{"compound": "reaction TiCl4(g) + 13/3 Al(CH3)3(g) + 13/2 H2(g) → Al3Ti(s) + 4/3 AlCl3(g) + 13 CH4(g)", "method": "r2SCAN+rVV10//rev-vdW-DF2", "remark": "this method missed its lab check, putting depositions too far uphill", "electronic reaction energy [eV]": -10.33, "reaction free energy with each gas at 1 bar (200 °C) [eV]": -9.44, "reaction free energy with each gas at 1 bar (300 °C) [eV]": -9.47, "reaction free energy with each gas at 1 bar (400 °C) [eV]": -9.47}
{"compound": "Si/Ti-terminated Ti₅Si₃(0001) with adsorbed SiI₂", "method": "detailed balance with unit sticking on r2SCAN+rVV10//rev-vdW-DF2", "remark": "the same calculation in rev-vdW-DF2 missed its lab check on binding energies; run without spin, with rev-vdW-DF2's change with spin added; the program warned about an electronic state; some starts fell apart, so it may be short-lived", "log10 of the desorption rate constant in s⁻¹ (200 °C)": -26.8, "log10 of the desorption rate constant in s⁻¹ (300 °C)": -19.1, "log10 of the desorption rate constant in s⁻¹ (400 °C)": -13.8}
{"compound": "free-standing ZrO₂ slab (parent phase: polar orthorhombic Pca21, orientation: (011), cation layers: 8)", "system": "polar axis c, with 4 H2O taken up on each face and 1 × (H⁺ taken off on the positive face and H⁺ added on the negative face) per 38 Å² cell", "method": "one-shot HSE06 on r2SCAN+rVV10 orbitals and geometries", "remark": "not checked against measurements; some molecules are loosely bound and turn easily; sensitive to the arrangement of H; the k-mesh can miss a band edge", "electron affinity (from the bulk band edge, polarization's positive face) [eV]": 2.20, "electron affinity (from the bulk band edge, polarization's negative face) [eV]": 1.26}
{"compound": "La₂O₃(0001) (hexagonal phase, clean surface)", "system": "surface O atom (bonded to 4 La; 0.7 Å below the adsorbate-free surface's top heavy atom) beside reacted MeOH (split into CH3O (on La) and H (on La and O)), coverage 0.83 per nm²", "method": "PBEsol ΔSCF on r2SCAN+rVV10 geometries", "remark": "its lab check passed, but had no case like this; other products may be lower; a little less sure, as it converged slowly", "core-level O 1s binding energy (from the vacuum level of the adsorbate-free surface, calibrated to one measured line) [eV]": 533.39}
{"compound": "ScRh3Si7", "space_group": "R-3c", "system": "r2SCAN structure", "method": "HSE", "mean Fermi velocity [×10⁵ m/s]": 3.98}
{"compound": "SiCl₃ surface species on a TaSi₂(101̄2) slab with silicon termination", "method": "r2SCAN+rVV10//rev-vdW-DF2", "remark": "the same calculation in rev-vdW-DF2 missed its lab check", "formation energy (against HCl(g), SiH4(g) and H2(g)) [eV]": -3.36}
{"compound": "silicon (Si)", "space_group": "Fd3̄m", "system": "in tension along [100], other stresses relaxed", "method": "r²SCAN", "strain energy (at 1% tensile strain) [meV/atom]": 0.9, "strain energy (at 2.5% tensile strain) [meV/atom]": 5.4, "strain energy (at 5% tensile strain) [meV/atom]": 21.7, "strain energy (at 7.5% tensile strain) [meV/atom]": 48.9, "strain energy (at 10% tensile strain) [meV/atom]": 86.9, "strain energy (at 12.5% tensile strain) [meV/atom]": 135.4}
{"compound": "S substituting for Ti at the coincidence interface of C54 TiSi2(001) with bcc Ta(110)", "system": "one solute atom per 1.18 nm², matched at 6:15 surface cells, rotated by 10.7°, Ta strained by 1.6% and 0.2%, with a the shortest axis and c the longest", "method": "r²SCAN", "remark": "not checked against measurements; an idealized interface, with no sites tried inside the Ta; the conductor would break within itself first", "free-surface segregation energy from a substitutional site in bulk TiSi2 (negative if bound) (solute on the TiSi2 fracture surface) [eV]": -4.65}
{"compound": "Ir(acac)3* → Ir(acac)2* + acac* on O-precovered Ir(111) (5.0 O/nm²)", "system": "1.61 nm² cell, acac: acetylacetonate", "method": "harmonic transition-state theory on r2SCAN+rVV10//rev-vdW-DF2", "remark": "the same calculation in rev-vdW-DF2 missed its lab check on clean surfaces' barriers; DFT didn't follow the whole path; may be too fast, as any rise to the separated fragments isn't counted", "log10 of the forward rate constant in s⁻¹ (200 °C)": -0.7, "log10 of the forward rate constant in s⁻¹ (300 °C)": 1.9, "log10 of the forward rate constant in s⁻¹ (400 °C)": 3.7}
{"compound": "palladium silicide (Pd₂Si)", "space_group": "P6̄2m", "system": "randomly placed Si atoms on Pd sites, 12.2 per 100 lattice sites, or 18% of the Pd sites", "method": "LDA on PBEsol geometries", "remark": "the lattice partly rebuilt itself on relaxing; a cell changed shape, which a film might not allow", "density of states at the Fermi level [states/(eV atom)]": 0.31}
{"compound": "single Ir atom adsorbed at a close-packed step of Cu(100)", "method": "r2SCAN+rVV10", "remark": "the adatom is metastable, as it's lower once it enters or rearranges the surface", "energy at the step's foot relative to the terrace [eV]": -0.680}
{"compound": "fluorinated rutile-type TiO₂(110) (restructured, F in on-top and bridging positions) after a surface uptake of 7.0 HF nm⁻²", "system": "1.15 nm² cell", "method": "r2SCAN+rVV10", "remark": "a rebuilt layer, which a real surface needn't reach; sensitive to the slab's thickness", "number of broken back bonds in the cell": 19}
{"compound": "dissociative ionization of gaseous SiHBr₃ into SiHBr₂ + Br⁺ + 2 e⁻ by electron impact", "method": "r2SCAN-D4//ωB97X-D3(BJ)", "remark": "not checked against measurements", "thermochemical threshold energy at 0 K [eV]": 15.60}
{"compound": "amorphous mixed oxide of indium, gallium and zinc in the atomic proportions 1:1:4", "system": "Zn atom (bonded to 4 O at 1.91 to 2.00 Å), defect-free, quenched sample 2", "method": "LAK on r2SCAN geometries", "remark": "such values missed their lab check; a learned potential made the glass", "quadrupole coupling C_Q of ⁶⁷Zn [MHz]": -19.6}
{"compound": "the aqueous cleavage of the Al-O bond of Al(OH)2(H2O)-OAl(OH)2(H2O) (a cluster model of Al2O3) by acid hydrolysis with H3O⁺", "system": "3 further explicit waters, etchant at 1 mol/L, hydrolysis", "method": "LC-ωPBE-D3(BJ)/SMD//B3LYP-D4", "remark": "this method missed its lab check; the metal has fewer neighbors than in many solids, so may react far more easily than its film; the metal may hold too few waters; ωB97M-V's barriers on metals are below measured ones; forms with a further bridge, which can be much lower, were left out", "Gibbs energy barrier at 25 °C (largest rise from the reactants or any minimum reached first) [kJ/mol]": 53.4, "log10 of the Eyring rate per bond in s⁻¹ (25 °C, 1 mol/L of etchant)": 3.4}
{"compound": "fifth transition state in the aqueous cleavage of the Si-Si bond of Si(OH)F2-SiH3 (a cluster model of silicon) by HF2⁻", "system": "3 further explicit waters, etchant at 1 mol/L, associative path; at this point: 2 H transfers", "method": "B3LYP-D4/C-PCM", "Si-Si distance (bond to the leaving group) [Å]": 4.717, "magnitude of the imaginary frequency [cm-1]": 744}